DFT results

The (110) surface of Ba3CaMg2 (space group P4/mmm) (9.0 Å film) was studied in r²SCAN, where its electronic density of states near the Fermi level (within about 0.2 eV) equals 1.358 states/eV per atom.